DFT results

Calculations on TiZr$_{2}$Zn$_{3}$N$_{6}$ in Pna2$_{1}$ with r2SCANh yield an E$_{form}$ of -1.09 eV atom⁻¹.
Calculations on stannite HgCu$_{2}$SiTe$_{4}$ in I$\bar{4}$2m with r2SCAN+rVV10 yield a G-modulus of 24 GPa and an elastic modulus (E) of 63 GPa.
With DFT (r2SCAN), we obtain for FeHg$_{3}$O$_{6}$ in P$\bar{1}$ an average volume per atom of 14.9 Å^3/atom.
Calculations on the (101) surface of Zr5Zn4 in I4/mmm with DFT (r2SCAN) yield an E$_{vac}$ − E$_{F}$ of 3.89 eV.